monoclinic As1 Nb2 P1 (Pc) (+0.75% uniaxial strain along [001]) was studied in GGA-PBEsol, where its maximum first-shell P–neighbour separation r_max equals 2.583 angstrom and its average transverse strain equals -0.186 %.
orthorhombic Hf1 Ni1 Si2 (Pmm2) was studied in PET-OMat-S (machine-learned potential), where its V/N equals 14.9 Å3/atom.
orthorhombic Fe2 O6 Sr1 Zr1 (Imm2) (-0.5% biaxial strain in the (001) plane) was studied in GGA-PBEsol, where its maximum first-shell Fe–neighbour separation r_max equals 2.061 angstrom and its out-of-plane strain ε⊥ for the (001) orientation equals 0.404 %.
TaWCo6 (P-6m2) (-3.6% biaxial strain in the (11-20) plane) was studied in GGA-PBEsol, where its V/N equals 10.9 Å3/atom.
Within rev-vdW-DF2, HfSSe (P3m1) (+4.5% shear strain between [0001] and [1-100]) is found to have a lowest ω_opt(Γ) (< 0 if imaginary) of 105.6 cm⁻¹.
tetragonal Hf1 O4 W1 (I-4m2) was studied in GGA-PBE, where its enthalpy of formation equals -2.50 eV/atom.
Within MS2, rhombohedral LiInO2 (lithium indate) (R-3m) is found to have an electron effective mass m* of 0.32 m_0.
Within GGA-PBEsol, monoclinic Mg3 Mn1 O4 (C2/m) is found to have a minimum first-shell distance around Mg of 2.091 angstrom and a maximum first-shell Mg–neighbour separation r_max of 2.134 angstrom.